Simulation summary

With rev-vdW-DF2, we obtain for an ordered monolayer of the sulfonic acid C6H6O3S (R-SO3H → RSO3* + ½ H2, R = phenyl) on bare (110)-oriented tantalum surface (packing density 4.35 molecules/nm², 2 per supercell) (remark: this kind of calculation missed its lab check; such tilts were far too large) a mean polar angle of the tail axes w.r.t. the surface normal of 4 degrees.
With optB88-vdW//rev-vdW-DF2, we obtain for the surface reaction CH<sub>3</sub>C(CH<sub>3</sub>)N* → CH<sub>3</sub>C(CH<sub>2</sub>)N* + H* over η2-CuAl(001) (Al/Cu termination, b < c < a setting) (remark: not checked against measurements) an energy change of the surface reaction, each species adsorbed on its own of -0.10 eV.
With DFT (PBEsol), we obtain for Pca2₁ Hf<sub>0.25</sub>Zr<sub>0.75</sub>O<sub>2</sub> with 3.12% Ge on the cation sites (at zero stress, one Zr<sub>24</sub>Hf<sub>7</sub>GeO<sub>64</sub> SQS realization, spatially uniform switching, roles of polar and spacer layers exchanged) (remark: not checked against measurements) a ΔE between final and initial polarization states, E<sub>final</sub> − E<sub>initial</sub>, with dopants kept on their original sites of 0.3 meV per formula unit and a P<sub>s</sub> = ΔP/2 along the c axis of 50.1 μC/cm2.
With transition-state theory with Eckart tunneling on ωB97M-V//ωB97X-D3(BJ), we obtain for the gas-phase abstraction Ru(EtCp)2 + F → Ru(cyclo[C(CHCH3)CHCHCHCH])(EtCp) + HF (remark: not checked against measurements; in ωB97M-V at 300 °C it's limited by collisions, so only an upper bound; overstated, as the saddle lies below the reactants; another path may be far faster) a high-pressure-limit log₁₀(reaction efficiency per collision) at 100 °C of 0.0, a high-pressure-limit log₁₀(reaction efficiency per collision) at 200 °C of 0.0, a high-pressure-limit log₁₀(reaction efficiency per collision) at 300 °C of 0.0 and a high-pressure-limit log₁₀(reaction efficiency per collision) at 400 °C of 0.0.
With HSE06 on r²SCAN geometries, we obtain for a Zn atom (bonded to 5 O; to 6 O without the defect; 2.43 Å from the defect) at an O vacancy (charge +2; the missing O was bonded to 2 Ga and 1 Zn; nearest metals Zn at 2.4 Å, Ga at 2.5 Å, Ga at 2.8 Å, Ga at 2.9 Å and Zn at 3.3 Å) in amorphous Ga-Zn-O with Ga:Zn = 2:1 (remark: such values missed their lab check; a learned potential made the glass) an electric quadrupole interaction constant C_Q(⁶⁷Zn) of 27.0 MHz.
With r²SCAN+rVV10//rev-vdW-DF2, we obtain for SiCl<sub>2</sub>OH(ads) → SiClOH(ads) + Cl(ads) on Si-terminated Mo<sub>5</sub>Si<sub>3</sub>(110) (remark: the same calculation in rev-vdW-DF2 missed its lab check) an energy barrier for the surface reaction from the adsorbed initial state of 0.58 eV.
With RPBE//rev-vdW-DF2, we obtain for the reaction Rh(acac)(CO)<sub>2</sub>* → Rh(CH<sub>3</sub>C(O)CHC(CH<sub>2</sub>)O)(CO)<sub>2</sub>* + H* on Rh(211) precovered with 7.9 NH per nm² (1.78 nm² cell, acac: acetylacetonate) an energy barrier for the surface reaction from the adsorbed initial state of 2.08 eV and a TS energy vs. gas-phase reactant of 2.09 eV.
Calculations on lutetium-doped HfO<sub>2</sub> in the polar Pca2_1 phase, Lu on 6.25% of cation sites with compensating V_O on 1.56% of O sites ((001)-oriented film at -2% epitaxial strain, biaxial, one Hf<sub>30</sub>Lu<sub>2</sub>O<sub>63</sub> special quasirandom structure, uniform switching through the t-phase) with DFT (r2SCAN) (remark: the same calculation in r2SCAN+rVV10 missed its lab check; real films switch at far lower fields) yield a forward intrinsic coercive field (maximum-slope estimate from the switching path) of 15.9 MV/cm and an intrinsic coercive field for backward switching, from the steepest slope of the energy path of 13.0 MV/cm.
Calculations on an yttrium-on-aluminum substitution in wurtzite aluminum nitride (P6<sub>3</sub>mc) (spin magnetic moments of 1 and 0 μB in charge states +1 and 0, respectively) with DD-r²SCAN (remark: such values missed their lab check) yield a classical (Franck-Condon) emission energy for radiative electron capture at charge +1 of 5.16 eV and a vertical absorption energy for exciting a valence band electron to the defect at charge +1 of 1.49 eV.
Calculations on a pair made of fluorine in an interstitial position and carbon on the silicon site in 4H-silicon carbide (P6<sub>3</sub>mc) (at the h site of Si, total magnetic moment 0 μ_B for q = +1 and 1 μ_B for q = 0) with hybrid DFT (HSE06) (remark: one charge is never the lowest (negative U); such barriers missed their lab check, and real ones can be far lower) yield a classical activation energy for electron capture at charge +1, from the CC diagram of 0.13 eV, a ΔE<sub>b</sub> for e⁻ capture (Marcus), initial charge state +1 of 0.17 eV, a classical barrier for hole capture at charge state 0 (configuration-coordinate diagram) of 0.87 eV and a non-radiative hole-capture barrier by Marcus theory, starting from charge state 0 of 0.64 eV.
Calculations on SiHCl2 adsorbed on Si-terminated IrSi(011) (axes b < a < c) precovered with 4.4 PF3 per nm² (slab cell with a surface area of 1.57 nm²) with r²SCAN+rVV10//rev-vdW-DF2 (remark: the same calculation in rev-vdW-DF2 missed its lab check on clean surfaces) yield a formation energy E<sub>f</sub> with respect to gaseous HCl, SiH<sub>4</sub> and H<sub>2</sub> of -2.26 eV.
Calculations on an O atom (bonded to 4 Ga; 2.97 Å from the defect) at interstitial H (charge -1; as H on metal; nearest metals Ga at 1.6 Å, Ga at 2.0 Å, Ga at 2.7 Å, Ga at 2.9 Å and Ga at 2.9 Å) in am-Ga<sub>2</sub>O<sub>3</sub> with LAK on r²SCAN geometries (remark: such values missed their lab check; a learned potential made the glass; usually not the lowest form at this charge) yield a nuclear quadrupole coupling constant C_Q of ¹⁷O of 1.58 MHz.